[r²SCAN] LaMg2GaSn (I4mm): 11 component of the elastic stiffness tensor in Voigt notation = 96.4 GPa, 12 component of the elastic stiffness tensor in Voigt notation = 37.3 GPa, 13 component of the elastic stiffness tensor in Voigt notation = 37.1 GPa, 33 component of the elastic stiffness tensor in Voigt notation = 89.6 GPa, 44 component of the elastic stiffness tensor in Voigt notation = 26.1 GPa, 66 component of the elastic stiffness tensor in Voigt notation = 39.2 GPa